clean TiN(100), N atom (in C9H24N3Zr; bonded to 2 C and Zr) of the adsorbed product of the step Zr(NEtMe)4 → Zr(NEtMe)3* + NEtMe*, 0.86 nm⁻² coverage
functional: RPBE ΔSCF on r2SCAN+rVV10 geometries
remark: its lab check passed, but had no case like this; the product may have lower forms; the hole is probably overscreened in this small cell
N 1s BE (vs. EF, one-point calibration to experiment): 398.78 eV
N 1s core-level shift with respect to the substrate line: 1.56 eV

dizirconium silicide (Zr2Si) in I4/mcm, chemical (antisite) disorder, long-range atomic order 0.74, ordered limit 1, random limit 0
functional: LDA on PBEsol geometries
DOS at EF: 0.68 states/(eV atom)
energy per atom relative to the perfect crystal: 0.233 eV per atom

GaN(0001) with 0.75 ML Cl (relative to top-layer Ga), etch step *GaCl + *N + HF(g) + H2O(g) → *GaCl-F + *N-H + H2O(g), where F is shared with Ga and Ga (HF splitting its H-F bond over GaCl and N, with H2O as the proton's relay), initial N site coordination: 4 Ga at 1.93/1.94/1.95/1.98 Å, A_cell = 1.05 nm²
functional: ωB97M-V//r2SCAN+rVV10
remark: not checked against measurements; other bonds change too; the polar slab has an unscreened field; the product isn't quite the equation's
net reaction energy including product desorption, relative to the separated reactants: 0.64 eV
reaction energy from the separated reactants to the adsorbed products, before desorption: -0.31 eV
desorption energy of the volatile product: 0.95 eV

aluminum nitride (AlN), defect pair of a C dopant on a N site and a Be dopant on an Al site, charge +1, spin 1/2, about Cs symmetry, nucleus: C with 1 N at 1.53 Å, 1 Be at 1.85 Å and 3 Al at 1.94 to 2.23 Å, part of the defect and with the most spin
functional: r2SCAN on HSE06 geometries
remark: this charge is never the stable one
atomic spin population (Voronoi partitioning): 0.563 electrons

an extra Ni atom in amorphous TiO2, charge +2, Fermi level at mid-gap, mean over cells' lowest sites
functional: DD-PBE0 on r2SCAN geometries
remark: not checked against measurements; a learned potential made the glass
E_sol (ref. free Ni atom): -5.65 eV

amorphous Ga-Zn-O with Ga:Zn = 1:1, Ga atom (bonded to 4 O; 2.95 Å from the defect) at interstitial H (charge -1; as a hydroxyl; nearest metals Zn at 2.5 Å, Ga at 2.5 Å, Zn at 2.5 Å, Ga at 2.6 Å and Ga at 3.0 Å)
functional: r2SCAN
remark: such values missed their lab check; a learned potential made the glass; metals trap two of the electrons; includes a lasting rearrangement of the glass
⁷¹Ga C_Q: -16.6 MHz
asymmetry parameter η of the electric field gradient tensor: 0.45

baddeleyite-type hafnium oxide, defect pair of the H interstitial and a Nb dopant on a Hf site, charge +1, spin 1/2, about C1 symmetry, nucleus: O with 1 Nb at 2.15 Å and 3 Hf at 2.16 to 2.24 Å, 2.15 Å from the atom with the most spin
functional: PBEsol on HSE06 geometries
¹⁷O hyperfine coupling (Axx + Ayy + Azz)/3: -0.41 MHz
uniaxial hyperfine constant b of the oxygen-17 nucleus (A∥ = a + 2b): -3.14 MHz
¹⁷O nuclear quadrupole coupling e²Qq/h: 1.01 MHz
atomic spin population (Voronoi partitioning): 0.025 electrons

uncovered (0001) face of cobalt, O atom (bonded to C, and to 2 Co of the surface) of intact adsorbed EtCOOH, 1.19 nm⁻² coverage
functional: RPBE ΔSCF on r2SCAN+rVV10 geometries
remark: not checked against measurements
core-level O 1s binding-energy shift (relative to O bonded to C in gaseous EtCOOH, after adding the adsorbate-free surface's work function): -0.60 eV

clean NiSi(010) slab (Miller indices referred to the Pnma cell with b shortest), F atom (bonded to C; one of 3 alike) of intact adsorbed CF3, 0.89 nm⁻² coverage
functional: r2SCAN ΔSCF on r2SCAN+rVV10 geometries
remark: not checked against measurements; the thin slab distorts; the surface is metastable, as it has a lower form; at best metastable, as a reacted form is lower
F 1s binding energy shift relative to F bonded to H in gas-phase HF (work function of the adsorbate-free surface added): -2.91 eV
F 1s BE shift, initial-state part (adsorbate-free surface WF added, reference: F bonded to H in gas-phase HF): 1.02 eV
F 1s BE shift due to final-state effects, referenced to F bound to H in HF vapor (WF of the adsorbate-free surface added to the BE): -3.93 eV

mixed adlayer of H2S, SH and H on sphalerite-structure ZnS(110), formed by adsorbing one molecule per top-layer Zn and dissociating a third of the molecules, band of the wag of SH2 bonded to Zn (mixed with the rock of SH2 bonded to Zn; the higher in wavenumber of 2 such; 2 modes per cell) at the reacting site before the step S-H* + MoO2Cl2 → S-MoO2Cl* + HCl, A_cell = 1.2 nm²
functional: r2SCAN+rVV10
lowest harmonic frequency in the band: 625 cm-1
harmonic frequency ω of the band's highest-frequency mode: 650 cm-1

Al1 N2 Ti1 in I4_1/amd, He bound to the Al vacancy, He next to 6 N and 4 Al, one Ti atom moved from its own site to a site of Al, including the vacancy's formation, He taken from He gas, removed Al referred to the pure element
functional: PBEsol on rescaled r2SCAN geometries
remark: not checked against measurements
solution energy E_sol excluding zero-point energy: 2.65 eV
energy of solution corrected for zero-point vibrations using r2SCAN frequencies: 2.76 eV

the aqueous cleavage of the Si-H bond of Si(OSiH3)2(SiH3)-H (a cluster model of silicon's native oxide) by water (helped by NH3), 3 further explicit waters, etchant at 1 mol/L, associative path
functional: ωB97M-V/C-PCM//B3LYP-D4
remark: this method missed its lab check; the change with temperature is unreliable
per-bond log10 TST rate (rate in s⁻¹) for 1 M etchant at T = 80 °C: 0.9